Simulation summary

MS2 predicts that monoclinic Au₂ClCsHRb₃ [Pm] (remark: doubtful: it includes the strain energy of another functional's geometry) has a ΔH_mix relative to Cs₄Au₂HCl (P2/m) and Rb₄Au₂HCl (P2/m) of 1.322 meV per atom.